Calculated properties

[optB88-vdW//rev-vdW-DF2] bond scission of adsorbed Al(CH3)F2 that gives Al(CH3)F* and F* on molybdenum (110) (remark: this method puts whole depositions too far uphill): reaction energy (each species adsorbed separately) = 0.52 eV
[r2SCAN+rVV10//rev-vdW-DF2] reaction Ru(C6H6)(tmm)* → Ru(CH2C(CH)CH2)(C6H6)* + H* on Ru(0001), tmm: trimethylenemethane (remark: this method puts whole depositions too far uphill): reaction energy (each species adsorbed separately) = -2.74 eV
[rev-vdW-DF2//r2SCAN+rVV10] amorphous SiO2 with 4.1 OH per nm², reaction O-H* + Hf(NMe2)4 → O-Hf(NMe2)3* + HNMe2 (Hf(NMe2)4 = tetrakis(dimethylamido)hafnium) at a full inhibitor layer of 1,2,4-triazole (bound by triazole + OH* → C2H2N3* + H2O; 3.4 per nm²), less one molecule per cell,, 1.45 nm² cell (remark: not checked against measurements; one patch of a glass that a learned potential made; the slab has a lower form): reaction energy (from the separated reactants to the adsorbed products) = -1.30 eV, reaction energy (from the separated reactants to the separated products) = -1.06 eV